Calculated properties

The reaction Zr* + 4 F* + 3 Al(CH3)3(g) → Zr vacancy + ZrF(CH3)3(g) + 3 AlF(CH3)2(g) at a top Zr atom (originally bonded to 6 F) on ZrF4 in the amorphous phase (1.39 nm^2 surface supercell) was studied in r2SCAN+rVV10 (remark: this method missed its lab check on which materials etch; one site of one small amorphous model), where its overall reaction energy, normalised to the number of atoms removed equals 3.90 eV.

gaseous BCl3(NH3)⁻ (doublet, in loosely held pieces, anion of: amminetrichloroboron) was studied in ωB97X-D3(BJ) (remark: the ion is at best metastable), where its shortest boron–chlorine distance equals 1.848 Å and its internuclear separation R(B–N) equals 3.702 Å.

GaN (wurtzite), Sc content 41.7% of cation sites ((0001) film, ε_xx = ε_yy = -2%, single SQS cell (Ga28Sc20N48), lowest unconstrained switching pathway found, 48 f.u. switched) was studied in HSE06 on r2SCAN+rVV10 geometries, where its calculated VBM–CBM gap (at the transition state) equals 3.74 eV.

An O atom (neighbours Zn at 2.09 Å (which has 5 O), Ga at 2.11 Å (5 O), In at 2.14 Å (5 O), In at 2.18 Å (5 O)) in non-crystalline InGaZnO4 (defect-free, melt-quenched sample 2, broadened by 1 eV, energy scale aligned to the experimental peak of ZnO) was studied in r2SCAN with half a core hole (remark: such values missed their lab check; a learned potential made the glass), where its oxygen K-edge absorption peak energy (5th of 5 peaks) equals 545.1 eV.

The ligand transfer O* + SOCl2 → O-SOCl* + Cl*, which hands Cl to a top Mg atom (originally bonded to 5 O) on bare MgO(100) (1.41 nm² cell) was studied in HSE06-D3(BJ)//r2SCAN+rVV10 (remark: not checked against measurements), where its pre-reaction adsorption energy, negative for a bound state equals -2.11 eV and its ΔE_rxn (separated reactants → product, most favourable site found) equals -1.76 eV.

Within transition-state theory on optB88-vdW//r2SCAN+rVV10, the reaction Ru(EtCp)* + H2 → RuH* + EtCpH on AlN(0001), with NH2 on three in four of the top Al atoms and NH3 on the rest, carrying the product of N-H* + Ru(EtCp)2 → N-Ru(EtCp)* + EtCpH (1.00 nm² cell, gas at 10 Pa) (remark: not checked against measurements; a higher saddle may lie on the way; the polar slab has an unscreened field; the precursor's own reaction is doubtful; the reference surface relaxed to a lower form) is found to have an Arrhenius E_a of the reaction from the adsorbed state at 250 °C of 1.38 eV, a log10 of the first-order rate constant for reaction of the adsorbed species, in s⁻¹, at 250 °C of -3.5, a log10 of the backward rate constant (s⁻¹) at 250 °C of 10.7 and a log10 of the forward turnover frequency in s⁻¹ at 250 °C, neglecting the reverse reaction of -10.6.

a bilayer of α-In2Se3-type Ga2Se3 (fourfold side up) on α-In2Se3-type Ga2Se3 (fourfold side down) in AbBcA CaBbC stacking (stacking listed bottom to top, anions in uppercase) was studied in rev-vdW-DF2 (remark: not checked against measurements; sensitive to the choice of valence shells), where its energy relative to AbBcA BcAaB stacking equals 16.67 meV per unit cell and its vertical distance between the nearest atomic planes of adjacent layers equals 3.168 Å.

single Li atom on suspended graphene with a one-ring pore (six C atoms removed) and O substituted at its 6 rim sites (at its landing site) was studied in r2SCAN+rVV10, where its q_Bader(Li) equals 0.95 e, its Li magnetic moment (Hirshfeld) equals 0.00 μB, its N↑ − N↓ equals 0 μB and its d_min(Li–O) equals 1.99 Å.

Within HISS, interstitial H near the interface of amorphous HfO2 on amorphous In3GaZn2O8 (3.0 Å into the amorphous In3GaZn2O8 from interface 1, bonded to 1 O at charge +1, bonded to 2 O at charge -1, Fermi level at the VBM of amorphous In3GaZn2O8, against H2 molecules) (remark: one site in one model; probably a metastable form; not checked against measurements) is found to have a ΔH_f (q = 0) of 2.39 eV.

Si substituting for N at the I1 intrinsic stacking fault on (0001) in GaN (gallium nitride) (space group P63mc) (q = -1) was studied in PBEsol on r2SCAN geometries (remark: not checked against measurements), where its dopant segregation energy at the site closest to the fault plane, taken from the side of the polar fault with the lower dopant energy, negative values meaning segregation is favored equals -0.051 eV.

An O atom (bonded to 3 In and 1 Zn; 3.20 Å from the defect) at interstitial H (charge +1; as a hydroxyl; nearest metals Zn at 2.2 Å, In at 2.5 Å, In at 2.5 Å, Zn at 2.7 Å and In at 2.8 Å) in amorphous In-Zn oxide (In:Zn = 5:1) was studied in r²SCAN (remark: not checked against measurements; a learned potential made the glass; without the cell's charged background, about 0.2 eV higher per unit of positive charge; with the core hole its sign may differ), where its initial-state O 1s core-level shift (CLS) from the mean O binding energy in the defect-free film equals 0.29 eV and its defect-induced initial-state shift in the O 1s binding energy of the same atom equals 0.28 eV.

gaseous WCp(NO) (name: (cyclopentadienyl)(nitrosyl)tungsten) was studied in binary-encounter-Bethe (BEB) theory on Hartree-Fock orbitals with an ωB97M-V threshold (remark: not checked against measurements; its ionization threshold is unsure; Hartree-Fock's electronic state may differ from DFT's; a ground state's spin is unsure; spin-contaminated), where its maximum total electron-impact ionization cross section equals 18.2 Å² and its electron kinetic energy at the ionisation cross-section peak (E_peak) equals 77 eV.

B substituting for Si at the coincidence interface of tetragonal WSi2(110) with Si-terminated 3C-SiC(111) (solute coverage 1 atom per 0.71 nm², 4:9 coincidence cell, 0.2° rotation, SiC strained -1.7% and -2.5%) was studied in RPBE (remark: not checked against measurements; an idealized interface, with no sites tried inside the SiC), where its E_seg,min (from a substitutional site in bulk WSi2, negative if bound) equals 0.12 eV.

Within scalar-relativistic MP2, a single gas-phase pair of neutral N and Zr atoms (most stable electronic state found, E = 0 for the dissociated atoms) (remark: not checked against measurements) is found to have an E_int at R = 0.3 Å of 2315.6 eV, an E_int at R = 0.35 Å of 1578.1 eV, an E_int at R = 0.4 Å of 1109.7 eV, an E_int at R = 0.45 Å of 804.0 eV, an E_int at R = 0.5 Å of 597.8 eV and an E_int at R = 0.6 Å of 345.9 eV.

Within PBEsol on r2SCAN+rVV10 geometries, substitutional Sc on the Al site with a paired N vacancy at the 180° domain boundary on the (10-10) plane in wurtzite AlN (zigzag IDB* wall, defect with q = +1 at (0.333, 0.667, 0) + (0.333, 0.667, 0.5) (non-polar parent cell, fractional), A_wall = 93 Å² per defect, flat-wall switching path) (remark: not checked against measurements; uncorrected for its images' field, which can attract the wall) is found to have an E_b (wall step through the defect, easier direction) of 2.537 eV, a ΔE‡ of the domain-wall step through the defect, harder direction of 3.012 eV, an overall DW propagation barrier across the defect site (easier direction) of 3.100 eV and an E_a for domain-wall motion past the defect (overall, hard direction) of 3.348 eV.

H trapped at a vacancy of C in Ti2AlC (space group P63/mmc) (H next to 6 Ti) was studied in r²SCAN (remark: rough, from a coarse k-mesh), where its trace of the relaxation volume tensor equals -3.6 Å^3.